Simulation summary

When Mg3RuPd2In3 (P-62m) is calculated with r2SCAN, the electric field gradient V_zz at In is -12.6 ×10²¹ V/m², the quadrupole asymmetry parameter for indium is 0.04, the absolute value of eQV_zz/h at the indium nucleus is 234 MHz and the highest NQR transition frequency for In is 39.1 MHz.